First-principles data

Within PBEsol, GaScAl2O6 [R3] (remark: doubtful: it includes the strain energy of another functional's geometry) is found to have an energy of mixing from GaAl3O6 and GaSc3O6 in the R3 structure of 32.07 meV/atom.